First-principles data

At the r2SCAN ΔSCF level, C on S's site next to interstitial H in 2H-MoS2 [P63/mmc] (2H polytype, at the measured lattice, charge -1, atom: Mo with 1 C at 2.11 Å and 5 S at 2.40 to 2.41 Å, 2.1 Å from the defect) (remark: such values missed their lab check, which had only other elements) shows a ΔE_B(Mo 3d) relative to the perfect crystal of -0.65 eV, an initial-state term of ΔE_B(Mo 3d) (defective minus perfect crystal) of -0.69 eV and a final-state contribution to the Mo 3d core-level shift relative to the perfect crystal of 0.04 eV.